- amorphous HfO2 with 6.7 OH per nm², reaction O-H* + ZrCl4 → O-ZrCl3* + HCl at a full inhibitor layer of aniline (bound by aniline + OH* → C6H6N* + H2O; 4.2 per nm²), 1.19 nm² cell, gas at 10 Pa: transition-state theory on optB88-vdW//r2SCAN+rVV10 (remark: not checked against measurements; one patch of a glass that a learned potential made; with estimated vibrations) log10(net TOF / s⁻¹) at 150 °C, without competing reactions -8.0, log10(net TOF / s⁻¹) at 250 °C, without competing reactions -6.8, log10(net TOF / s⁻¹) at 350 °C, without competing reactions -6.0
- bare TiN(100), reaction Ru(chd)(CO)3 → Ru(chd)(CO)2* + CO* (Ru(chd)(CO)3 = tricarbonyl(1,3-cyclohexadiene)ruthenium) at a full inhibitor layer of 3-hexyne (bound by hexyne → C6H9* + ½ H2; 2.8 per nm²), less one molecule per cell,, 1.78 nm² cell, gas at 10 Pa: transition-state theory on r2SCAN+rVV10 (remark: not checked against measurements; from a constrained structure, not a true saddle; the product can fall back, so it assumes a further step that takes 1 s; with estimated vibrations) log10(net TOF / s⁻¹) at 150 °C, without competing reactions -12.8, log10(net TOF / s⁻¹) at 250 °C, without competing reactions -13.3, log10(net TOF / s⁻¹) at 350 °C, without competing reactions -13.6
- Cl-covered α-cristobalite SiO2(101) (Cl coverage 4.9 nm⁻²), reaction Mo(PhEt)2 → Mo(PhEt)* + PhEt (Mo(PhEt)2 = bis(ethylbenzene)molybdenum), supercell area 1.63 nm², p_gas = 10 Pa: transition-state theory on r2SCAN+rVV10 (remark: this method missed its lab check on sticking probabilities; a higher saddle may lie on the way; a lower path may exist; an upper limit) log10(net TOF / s⁻¹) at 150 °C, without competing reactions -24.6, log10(net TOF / s⁻¹) at 250 °C, without competing reactions -20.0, log10(net TOF / s⁻¹) at 350 °C, without competing reactions -16.9, log10(net TOF / s⁻¹) at 450 °C, without competing reactions -14.6
- amorphous WO3 with 4.1 OH per nm² (a model of tungsten's native oxide), reaction Mo(cht)(CO)3 → C10H7MoO3* + H* (by C-H scission; Mo(cht)(CO)3 = tricarbonyl(cycloheptatriene)molybdenum), 1.46 nm² cell, gas at 10 Pa: transition-state theory on rev-vdW-DF2//r2SCAN+rVV10 (remark: this method missed its lab check on sticking probabilities; a higher saddle may lie on the way; an unconfirmed saddle; an upper limit; one patch of a glass that a learned potential made; other bonds change too; the product can fall back, so it assumes a further step that takes 1 s; with estimated vibrations) log10(net TOF / s⁻¹) at 150 °C, without competing reactions -21.1, log10(net TOF / s⁻¹) at 250 °C, without competing reactions -20.0, log10(net TOF / s⁻¹) at 350 °C, without competing reactions -19.3, log10(net TOF / s⁻¹) at 450 °C, without competing reactions -18.8
- clean Cu(111), reaction HfI4 → HfI3* + I* at a full inhibitor layer of butylphosphonic acid (bound by BuPO3H2 → PC4H10O3* + ½ H2; 5.4 per nm²), less one molecule per cell,, supercell area 1.48 nm², p_gas = 10 Pa: transition-state theory on rev-vdW-DF2//r2SCAN+rVV10 (remark: not checked against measurements; a lower path may exist; from a constrained structure, not a true saddle; the inhibitors move aside, over an unknown barrier; the reference layer relaxed to a lower form; the top may be a constrained point on the way into the layer; with estimated vibrations) log10(net TOF / s⁻¹) at 150 °C, without competing reactions -29.4, log10(net TOF / s⁻¹) at 250 °C, without competing reactions -24.2, log10(net TOF / s⁻¹) at 350 °C, without competing reactions -20.6
- clean W(110), reaction Ru(tmm)(CO)3 → Ru(tmm)(CO)3* (between the inhibitors; Ru(tmm)(CO)3 = tricarbonyl(trimethylenemethane)ruthenium) at a full inhibitor layer of butanal (bound by butanal → C4H7O* + ½ H2; 4.0 per nm²), less one molecule per cell,, supercell area 1.48 nm², p_gas = 10 Pa: transition-state theory on optB88-vdW//r2SCAN+rVV10 (remark: not checked against measurements; from a constrained structure, not a true saddle; the inhibitors move aside, over an unknown barrier; the top may be a constrained point on the way into the layer; the top may be too high; with estimated vibrations) log10(net TOF / s⁻¹) at 150 °C, without competing reactions -7.0, log10(net TOF / s⁻¹) at 250 °C, without competing reactions -6.2, log10(net TOF / s⁻¹) at 350 °C, without competing reactions -5.7
- clean Ru(0001), reaction [C6H6N]* + CoCp2 → C5H5* + [C6H6N]Co(C5H5)* (CoCp2 = bis(cyclopentadienyl)cobalt) at a full inhibitor layer of aniline (bound by aniline → C6H6N* + ½ H2; 1.9 per nm²), supercell area 1.57 nm², p_gas = 10 Pa: transition-state theory on optB88-vdW//r2SCAN+rVV10 (remark: not checked against measurements; the product can fall back, so it assumes a further step that takes 1 s; with estimated vibrations) log10(net TOF / s⁻¹) at 150 °C, without competing reactions -5.4, log10(net TOF / s⁻¹) at 250 °C, without competing reactions -7.0, log10(net TOF / s⁻¹) at 350 °C, without competing reactions -8.2
- bare Mo(110), reaction Si(NCO)4 → Si(NCO)3* + NCO* at a full inhibitor layer of butanethiol (bound by BuSH → C4H9S* + ½ H2; 5.9 per nm²), less one molecule per cell,, 1.54 nm² cell, gas at 10 Pa: transition-state theory on rev-vdW-DF2//r2SCAN+rVV10 (remark: not checked against measurements; from a constrained structure, not a true saddle; the inhibitors move aside, over an unknown barrier; the product can fall back, so it assumes a further step that takes 1 s; the top may be a constrained point on the way into the layer; with estimated vibrations) log10(net TOF / s⁻¹) at 150 °C, without competing reactions -14.4, log10(net TOF / s⁻¹) at 250 °C, without competing reactions -12.1, log10(net TOF / s⁻¹) at 350 °C, without competing reactions -12.7
- amorphous Al2O3 carrying chemisorbed O-Co(CO)2* (from CoCp(CO)2 + O-H*, CpH eliminated), 7.2 OH per nm², reaction Co(CO)2* + H2 → CoH(CO)2* + H* (with that H on an atom that held the fragment), supercell area 1.11 nm², p_gas = 10 Pa: transition-state theory on HSE06-D3(BJ)//r2SCAN+rVV10 (remark: not checked against measurements; one patch of a glass that a learned potential made; the product can fall back, so it assumes a further step that takes 1 s; the slab has a lower form; with estimated vibrations) log10(net TOF / s⁻¹) at 150 °C, without competing reactions -16.1, log10(net TOF / s⁻¹) at 250 °C, without competing reactions -15.3, log10(net TOF / s⁻¹) at 350 °C, without competing reactions -14.7, log10(net TOF / s⁻¹) at 450 °C, without competing reactions -14.3
- amorphous MoO3 with 4.1 OH/nm² (model of the native oxide on Mo), reaction [C2H5O]* + HfCl4 → Cl* + [C2H5O]HfCl3 at a full inhibitor layer of ethanol (bound by EtOH + OH* → C2H5O* + H2O; 3.4 per nm²), less one molecule per cell,, supercell area 1.46 nm², p_gas = 10 Pa: transition-state theory on r2SCAN+rVV10 (remark: not checked against measurements; in the adsorbed product the ligand only bridges to the surface; no saddle was found; one patch of a glass that a learned potential made; other bonds change too; the product can fall back, so it assumes a further step that takes 1 s; the products lie above the transition state; with estimated vibrations) log10(net TOF / s⁻¹) at 150 °C, without competing reactions 0.9, log10(net TOF / s⁻¹) at 250 °C, without competing reactions 2.2, log10(net TOF / s⁻¹) at 350 °C, without competing reactions 3.9
- Co native oxide surface model: wurtzite CoO(0001), 5.7 OH/nm², all bridging, reaction C6H11* + H2O → C6H12O + H* at a full inhibitor layer of 3-hexyne (bound by hexyne + H* → C6H11*; 2.8 per nm²), supercell area 1.40 nm², p_gas = 10 Pa: transition-state theory on r2SCAN+rVV10 (remark: this method missed its lab check on layers' densities and losses; a higher saddle may lie on the way; a lower path may exist; includes a rearrangement of the surface; with estimated vibrations) log10(net TOF / s⁻¹) at 150 °C, without competing reactions -14.2, log10(net TOF / s⁻¹) at 250 °C, without competing reactions -11.3, log10(net TOF / s⁻¹) at 350 °C, without competing reactions -9.4, log10(net TOF / s⁻¹) at 450 °C, without competing reactions -8.0
- amorphous Si3N4, surface groups: 4.3 NH2/nm² + 4.3 NH/nm², reaction N-H* + NiCp2 → N-Ni(C5H5)* + CpH (NiCp2 = bis(cyclopentadienyl)nickel), supercell area 1.16 nm², p_gas = 10 Pa: transition-state theory on HSE06-D3(BJ)//r2SCAN+rVV10 (remark: r2SCAN+rVV10 missed its lab check on sticking probabilities; a lower path may exist; a spin crossing wasn't calculated; its edge-sharing tetrahedra may be unusually reactive; one patch of a glass that a learned potential made; the slab has a lower form) log10(net TOF / s⁻¹) at 150 °C, without competing reactions -13.7, log10(net TOF / s⁻¹) at 250 °C, without competing reactions -11.5, log10(net TOF / s⁻¹) at 350 °C, without competing reactions -10.0, log10(net TOF / s⁻¹) at 450 °C, without competing reactions -8.9
- bare Co(0001), reaction HfCl4 → HfCl3* + Cl* at a full inhibitor layer of butylphosphonic acid (bound by BuPO3H2 → PC4H10O3* + ½ H2; 5.4 per nm²), less one molecule per cell,, 1.47 nm² cell, gas at 10 Pa: transition-state theory on optB88-vdW//r2SCAN+rVV10 (remark: not checked against measurements; from a constrained structure, not a true saddle; the inhibitors move aside, over an unknown barrier; the product can fall back, so it assumes a further step that takes 1 s; the top may be a constrained point on the way into the layer; with estimated vibrations) log10(net TOF / s⁻¹) at 150 °C, without competing reactions -5.7, log10(net TOF / s⁻¹) at 250 °C, without competing reactions -7.1, log10(net TOF / s⁻¹) at 350 °C, without competing reactions -7.9
- H/Si0.5Ge0.5(100)-(2×1) (two H per dimer, one on each atom), reaction Ge-H* + MoO2Cl2 → Ge-MoO2Cl* + HCl, supercell area 1.22 nm², p_gas = 10 Pa: transition-state theory on optB88-vdW//r2SCAN+rVV10 (remark: r2SCAN+rVV10 missed its lab check on sticking probabilities; one random arrangement of the alloy; with estimated vibrations) log10(net TOF / s⁻¹) at 150 °C, without competing reactions -7.1, log10(net TOF / s⁻¹) at 250 °C, without competing reactions -5.7, log10(net TOF / s⁻¹) at 350 °C, without competing reactions -4.7, log10(net TOF / s⁻¹) at 450 °C, without competing reactions -4.0